Crystal, Symmetry, Case, Method, Remark, ΔE_sub [eV]
Cu3Si2Sr, P63/mmc, "As_Si defect, 1/12 substitution", GGA-PBEsol, -, -0.3
BiSc2Sn3, I41/amd, "Sb_Sn defect (next to 2 Bi, 6 Sc and 4 Sn), 1/12 substitution", OFR2, doubtful: it includes the strain energy of another functional's geometry, -0.2
Ga4GeSb2Te, I-42m, "Bi_Sb defect, 1/10 substitution", rev-vdW-DF2, doubtful: it includes the strain energy of another functional's geometry, 0.4
Ba2ScSbO6, Fm-3m, "S substituting for O, 1 in 24", r2SCAN+D3(BJ)-ATM, -, 4.2
ordered Ge0.75Si0.25C, Pm, "Sn_Si defect, 1/4 substitution", SG4, doubtful: it includes the strain energy of another functional's geometry, 0.9
PtTe, R-3m, "Al substituting for Pt, 1 in 14", rVV10, -, 0.3
Mn2SiW, P4/mmm, "Ga_Si defect, 1/8 substitution", r²SCAN, -, 0.9
Hf2Se8SnZr, P2/m, "As_Se defect (site 3 of 4), 1/16 substitution", HSE06+D3(BJ), doubtful: it includes the strain energy of another functional's geometry, 2.0